rhombohedral ZnInGaO4 in R3m, Li incorporated on the Ga sublattice (Li_{Ga})
functional: DFT (r2SCAN)
remark: this charge state isn't settled
shortest Li–O separation, defect charge +1: 1.89 Å
Δr(Li) from the lattice site, q = +1: 0.34 Å